Calculated properties

Crystal & Space group & Theory & Remark & Mixing enthalpy with respect to I-42d SiS2 and I-42d SiO2 [meV atom⁻¹] \\
\hline
SiSO & I212121 & DFT-LDA & doubtful: the cell and its end members may not have kept one structure & 92.94 \\
Si2S3O & C2 & PET-OMAD-S (machine-learned potential) & - & 60.18 \\